When MgZn3O4 (Cmmm) (-2.4% uniaxial strain along [100], other dimensions held) is calculated with PET-MAD-S 1.6 (machine-learned potential), the E(ε) − E(0) is 5.488 meV/atom and the uniaxial stress σ (positive in tension) is -7.837 GPa. We ran DFT-r2SCAN on trigonal Al₂WO₆ (P3̄1m) (-2.4% (0001) biaxial strain) and found that its E(ε) − E(0) is 17.62 meV/atom and its ⟨σ∥⟩ (tension positive) is -13.01 GPa. We ran OFR2 on Ga2PN (P4/mmm) (+2.4% biaxial strain in the (001) plane) (remark: doubtful) and found that its E(ε) − E(0) is 11.06 meV/atom. We ran r2SCAN+SOC on WSe3 (Pm-3m) (+1.6% biaxial strain in the (001) plane) (remark: doubtful) and found that its E(ε) − E(0) is 7.350 meV/atom. We ran PET-OMat-S (machine-learned potential) on tetragonal AgGaSe₂ (P4̄m2) (+1.6% uniaxial strain parallel to [110]) and found that its E(ε) − E(0) is 0.585 meV/atom and its uniaxial stress σ (positive in tension) is 0.466 GPa. When w-BN (P63mc) (+1.2% uniaxial strain along [1-100]) is calculated with PET-OMat-S (machine-learned potential), the E(ε) − E(0) is 2.374 meV/atom and the uniaxial stress σ (positive in tension) is 10.47 GPa. When cubic diamond (C) (+2.4% uniaxial strain parallel to [111]) is calculated with PET-OMat-S (machine-learned potential), the E(ε) − E(0) is 11.04 meV/atom and the uniaxial stress σ (positive in tension) is 25.40 GPa. When rhombohedral ordered Ga₀.₅Al₀.₅P₀.₅As₀.₅ (R3m) (-2% uniaxial strain parallel to [0001]) is calculated with DFT (LDA), the E(ε) − E(0) is 3.950 meV/atom and the uniaxial stress σ (positive in tension) is -2.947 GPa. When orthorhombic ordered Mg₀.₅Zn₀.₅S₀.₂₅Te₀.₇₅ (Pmm2) (+1% uniaxial strain parallel to [100]) is calculated with DFT-r2SCAN, the E(ε) − E(0) is 0.483 meV/atom and the uniaxial stress σ (positive in tension) is 0.538 GPa. When trigonal In₄Al₂AsSb₅ (P3m1) (+2% (0001) biaxial strain) is calculated with DFT-r2SCAN, the E(ε) − E(0) is 7.874 meV/atom and the ⟨σ∥⟩ (tension positive) is 1.904 GPa. When tetragonal Cs₂PbCl₂At₂ (I4/mmm) (+2% uniaxial strain parallel to [110]) is calculated with BEEF-vdW, the E(ε) − E(0) is 1.175 meV/atom and the uniaxial stress σ (positive in tension) is 0.395 GPa. When monoclinic Be₃ZnSeTe₃ (Pm) (-2% (100) biaxial strain) is calculated with PET-OMAD-S (machine-learned potential), the E(ε) − E(0) is 7.847 meV/atom and the ⟨σ∥⟩ (tension positive) is -2.886 GPa. We ran PET-OMAD-S+D3(BJ) (machine-learned potential) on palmierite-type Sr₃V₂O₈ (-1.2% (0001) biaxial strain) and found that its E(ε) − E(0) is 1.793 meV/atom and its ⟨σ∥⟩ (tension positive) is -1.800 GPa. When B8 BaO ((112̄0) in-plane biaxial strain of -3%, no out-of-plane cell relaxation) is calculated with DFT-r2SCAN, the E(ε) − E(0) is 21.87 meV/atom and the ⟨σ∥⟩ (tension positive) is -6.035 GPa. When tetragonal AgCuMgSnTe₄ (I4̄) (+1% uniaxial strain parallel to [001]) is calculated with DFT-PBEsol, the E(ε) − E(0) is 0.262 meV/atom and the uniaxial stress σ (positive in tension) is 0.269 GPa. We ran SevenNet-0 (machine-learned potential) on rhombohedral CdNiC₂O₆ (R3̄) (-1% (0001) biaxial strain) and found that its E(ε) − E(0) is 1.273 meV/atom and its ⟨σ∥⟩ (tension positive) is -1.923 GPa. We ran vdW-DF3-opt1 on dolomite (CaMgC₂O₆) (uniaxial [0001] strain of +1.5%, laterally clamped) and found that its E(ε) − E(0) is 0.678 meV/atom and its uniaxial stress σ (positive in tension) is 1.669 GPa. When hexagonal RbSrCO₃F (P6̄m2) (+2% (101̄0) biaxial strain) is calculated with PET-OMAD-S (machine-learned potential), the E(ε) − E(0) is 3.523 meV/atom and the ⟨σ∥⟩ (tension positive) is 1.644 GPa. We ran DFT-r2SCAN on monoclinic ordered CdGeAs₀.₅P₁.₅ (C2) (uniaxial [100] strain of +2%, laterally clamped) and found that its E(ε) − E(0) is 3.304 meV/atom and its uniaxial stress σ (positive in tension) is 2.254 GPa. When tetragonal Al₂PBi (I4̄2d) (-1.5% uniaxial strain parallel to [001]) is calculated with PET-OMat-S (machine-learned potential), the E(ε) − E(0) is 0.981 meV/atom and the uniaxial stress σ (positive in tension) is -0.801 GPa. We ran optPBE-vdW on hexagonal CuCNS (P6₃mc) (+0.5% (101̄0) biaxial strain) and found that its E(ε) − E(0) is 0.249 meV/atom and its ⟨σ∥⟩ (tension positive) is 0.542 GPa. When zincblende Si₀.₅Ge₀.₅ (F4̄3m) (uniaxial [110] strain of +2.25%, laterally clamped) is calculated with SevenNet-l3i5 (machine-learned potential), the E(ε) − E(0) is 4.507 meV/atom and the uniaxial stress σ (positive in tension) is 2.858 GPa. When α-GeTe (R3m) (+1.8% shear strain between [11-20] and [1-100]) is calculated with DFT (LDA), the E(ε) − E(0) is 1.169 meV/atom and the σ_shear is 0.799 GPa. We ran DFT-PBEsol on monoclinic ordered Mg₀.₇₅Zn₀.₂₅O (C2/m) (+1.5% (100) biaxial strain) and found that its E(ε) − E(0) is 4.590 meV/atom and its ⟨σ∥⟩ (tension positive) is 5.379 GPa.